1. GaZnPt6 [No. 65]: r²SCAN+SOC atomic volume 15.0 A^3/atom
2. FeSi-type RuSi [No. 198], uniaxially strained by -1.5% along [001]: rVV10 (remark: without LO-TO splitting) highest phonon wavenumber at q = 0 (without LO–TO splitting) 430 cm⁻¹
3. Ca4La2AlInO2 [I4/mmm]: r²SCAN electronic DOS in a window of about ±0.2 eV centered on the Fermi energy 0.161 states/eV per atom
4. Sn2Ag [No. 140]: r²SCAN electronic DOS in a window of about ±0.4 eV centered on the Fermi energy 0.392 states/eV per atom
5. PbRbSbCl6 [No. 149], at 1.5 gigapascals: GGA-PBEsol theoretical electronic band gap 2.85 eV
6. LaCN2F [No. 11]: r²SCAN a 5.399 Å, b 3.984 Å, length of lattice vector c 6.475 Å, ρ_calc 4.877 g/cm³, average nearest-neighbor distance ⟨dNN⟩ 1.702 Å, ∠(a, c) of the conventional cell 104.6 degrees
7. Ca5SrAs3At3 [No. 8], at 6 gigapascals: r²SCAN a 7.418 Å, b 12.85 Å, length of lattice vector c 7.658 Å, ρ_calc 5.495 g/cm³, average nearest-neighbor distance ⟨dNN⟩ 2.938 Å, ⟨d⟩ from the As site to its 6 NNs 2.854 Å
8. ScSrAs [No. 129]: GGA-PBEsol (remark: without LO-TO splitting) highest phonon wavenumber at q = 0 (without LO–TO splitting) 284 cm⁻¹
9. InNa2CsCl6 [No. 146]: r²SCAN CBM effective mass 0.82 m_0
10. CsRbAu2Cl2F4 [Cm]: HSE theoretical electronic band gap 2.66 eV
11. SnMnLi2Se4 [No. 82], biaxially strained by -3% in the (001) plane: SCAN total magnetic moment per atom 0.00 μB/atom
12. YHOSe [No. 11], biaxially strained by -3% in the (001) plane: r²SCAN min. optical phonon freq. at Γ (imag. as negative) 95.01 cm⁻¹
13. Al2NiPtIr2 [No. 99]: HSE elastic tensor component C33 336.4 GPa, elastic tensor component C44 136.8 GPa, νH 0.300, longitudinal sound speed in the polycrystalline material 5.213 km/s, speed of sound (shear waves, polycrystal) 2.786 km/s, elastic-constant Debye temperature TD 392.1 K
14. Nb2Ta2CN3 [Pm]: r²SCAN ρ_calc 11.39 g/cm³, average nearest-neighbor distance ⟨dNN⟩ 2.222 Å, a 5.737 Å, b 2.972 Å, length of lattice vector c 5.888 Å, ∠(a, c) of the conventional cell 119.1 degrees
15. MoTa3N4 [No. 187]: r²SCAN formation enthalpy -1.10 eV/atom
16. rocksalt LuSe [No. 225]: sX-LDA theoretical electronic band gap 0.00 eV